DFT results

Calculations on Cd3ZnBe4Se8 in P1, No. 1 with HSE06 (remark: doubtful: it includes the strain energy of another functional's geometry) yield an enthalpy of mixing ΔH_mix from the Pna21 end members BeZnSe2 and BeCdSe2 of 5.280 meV per atom.